crystal	symmetry	system	method	remark	result	measured
Ba16Hf7GeO32	P4/mmm	-	r2SCAN	-	total magnetic moment per atom 0.0 μ_B/atom	-
monoclinic Er2Si2O7	#14	-	r2SCAN	4f moments left out	total magnetic moment per atom 0.0 μ_B/atom	-
Ca2CdO3	Cmcm	-	HSE06	-	formation enthalpy -2.3 eV atom⁻¹	-
Ti3W13	Amm2	(111) surface	r2SCAN	-	surface energy 3.2 J/m2	-
monoclinic Ba3Zn2P4 (barium zinc phosphide)	#12	-	HSE06	-	theoretical bandgap energy 0.2 eV	-
orthorhombic LiLa4RhO8 (lithium lanthanum rhodium oxide)	#65	-	r2SCAN	-	total magnetic moment per atom 0.0 μ_B/atom	-
monoclinic Rb2Sn3Br8 (rubidium tin bromide)	#12	-	HSE06	-	theoretical bandgap energy 3.3 eV	-
trigonal BiInTe (bismuth indium telluride)	#164	-	r2SCAN	-	formation enthalpy -0.3 eV atom⁻¹	-
cubic Li-Ni-Ga compound LiNi3Ga4	#229	-	r2SCAN	-	formation enthalpy -0.3 eV atom⁻¹	-
(110)-oriented orthorhombic Ca-Pt-Zn compound Ca2Pt4Zn3 surface	#64	-	r2SCAN	-	surface energy 1.3 J/m2	-
orthorhombic Ni2Si (nickel silicide)	#62	-	r2SCAN	-	formation enthalpy -0.5 eV atom⁻¹	formation enthalpy = -34.1 kcal/mol (orthorhombic, 298 K)
GaSbO4	Cmmm	-	derived from HSE06, and from the study of doping limits (r²SCAN, against HSE06's band edges)	-	separation of the n-type and p-type Fermi-level pinning energies 1.75 eV	-